{"formula": "gaseous WF5(NHtBu)", "case": "name: (tert-butylamido)pentafluorotungsten", "xc": "ωB97X-D3(BJ)", "center-to-ligand d_min(W–F) [Å]": 1.840, "center-to-ligand d_max(W–F) [Å]": 1.876, "internuclear separation R(W–N) [Å]": 1.918, "min ∠F-W-F [deg]": 84, "largest F–W–F bond angle [deg]": 173, "minimum F-W-N angle [deg]": 84}
{"formula": "gaseous WF4Cl2⁻", "case": "doublet, anion of: dichlorotetrafluorotungsten", "xc": "ωB97X-D3(BJ)", "center-to-ligand d_min(W–F) [Å]": 1.856, "center-to-ligand d_max(W–F) [Å]": 1.911, "center-to-ligand W-Cl separation [Å]": 2.358, "bond angle ∠(Cl–W–Cl) [deg]": 92, "minimum Cl-W-F angle [deg]": 90, "maximum Cl-W-F angle [deg]": 178}
{"formula": "gaseous WF5⁻", "case": "triplet, anion of: tungsten pentafluoride", "xc": "ωB97X-D3(BJ)", "center-to-ligand d_min(W–F) [Å]": 1.903, "center-to-ligand d_max(W–F) [Å]": 1.936, "min ∠F-W-F [deg]": 80, "largest F–W–F bond angle [deg]": 170}
{"formula": "gaseous WF5(OSiMe3)⁺", "case": "doublet, cation of: pentafluoro(trimethylsiloxo)tungsten", "xc": "ωB97X-D3(BJ)", "center-to-ligand d_min(W–F) [Å]": 1.816, "center-to-ligand d_max(W–F) [Å]": 1.857, "internuclear separation R(W–O) [Å]": 1.905, "min ∠F-W-F [deg]": 88, "largest F–W–F bond angle [deg]": 177, "minimum F-W-O angle [deg]": 87}
{"formula": "gaseous WF6(NCMe)", "case": "NCMe: acetonitrile", "xc": "PBE0-D3(BJ)", "closest W-F separation between the central atom and its ligands [Å]": 1.822, "longest W-F bond length, centre to ligand [Å]": 1.834, "r(W-N) between the central atom and the ligand [Å]": 4.154, "IAO charge on the central W [e]": 2.49, "Q_Bader of the central W [e]": 3.57}
{"formula": "gaseous WF5(OH)⁺", "case": "doublet, cation of: pentafluoro(hydroxo)tungsten", "xc": "ωB97X-D3(BJ)", "center-to-ligand d_min(W–F) [Å]": 1.776, "center-to-ligand d_max(W–F) [Å]": 1.808, "internuclear separation R(W–O) [Å]": 2.247, "min ∠F-W-F [deg]": 88, "largest F–W–F bond angle [deg]": 164, "minimum F-W-O angle [deg]": 78}
{"formula": "gaseous WF5(NEt2)", "xc": "PBE0-D3(BJ)", "closest W-F separation between the central atom and its ligands [Å]": 1.852, "longest W-F bond length, centre to ligand [Å]": 1.876, "r(W-N) between the central atom and the ligand [Å]": 1.915, "IAO charge on the central W [e]": 2.31, "Q_Bader of the central W [e]": 3.38}
{"formula": "gaseous WF6(NHMe2)", "xc": "PBE0-D3(BJ)", "closest W-F separation between the central atom and its ligands [Å]": 1.859, "longest W-F bond length, centre to ligand [Å]": 1.873, "r(W-N) between the central atom and the ligand [Å]": 2.328, "IAO charge on the central W [e]": 2.42, "Q_Bader of the central W [e]": 3.47}
{"formula": "gaseous WF4Cl⁻", "case": "triplet, anion of: chlorotetrafluorotungsten", "xc": "ωB97X-D3(BJ)", "center-to-ligand d_min(W–F) [Å]": 1.890, "center-to-ligand d_max(W–F) [Å]": 1.984, "internuclear separation R(W–Cl) [Å]": 2.415, "minimum Cl-W-F angle [deg]": 91, "maximum Cl-W-F angle [deg]": 180, "min ∠F-W-F [deg]": 89}